First-principles data

Compound	System	Functional	Remark	Free electrons per dopant
Br-doped 2H-MoSe2 (P63/mmc) with 2.08% of Se sites substituted (6.7×10²⁰ cm⁻³)	layered bulk, neutral dopants in a periodic supercell, undoped r2SCAN+rVV10 lattice parameters, without SOC	LAK on r²SCAN+rVV10 geometries	not checked against measurements; one dopant per cell can't show mixed charge states	1
MgZnO2 (Pmc21) with Sb on 6.25% of the Zn sites (1.3×10²¹ cm⁻³)	ordered alloy, periodic array of neutral dopants, at the undoped r2SCAN lattice, site symmetry m, no spin-orbit coupling	HSE06 on r²SCAN geometries	not checked against measurements; another form is close in energy, and other methods may prefer it; one dopant per cell can't show mixed charge states	1
Br-doped γ-InSe (space group R3m), 3.12% Br on the Se sublattice, 5.3×10²⁰ cm⁻³	layered bulk crystal, neutral dopants repeated periodically, site touching 3 In in the upper half of its layer along z, lattice constants of the undoped crystal (r2SCAN+rVV10), site symmetry 3m, SOC excluded	LAK on r²SCAN+rVV10 geometries	not checked against measurements; another form is close in energy, and other methods may prefer it	1
Ia-3 In2O3 with 4.8×10²⁰ Zr atoms/cm³ occupying 1.56% of the In positions	periodic supercell, dopant charge state q = 0, site next to 6 O, undoped r2SCAN cell parameters, site point group 2, SOC not included	TASK on r²SCAN geometries	not checked against measurements; another form is close in energy, and other methods may prefer it	1